With HSE06+D3(BJ), we obtain for monoclinic Re2MoS5Se (Cm) a cell volume per atom of 17 Å3/atom.
With r²SCAN, we obtain for Sc2AlN3 (Immm) (at 2.5 GPa) a cell volume per atom of 10 Å3/atom.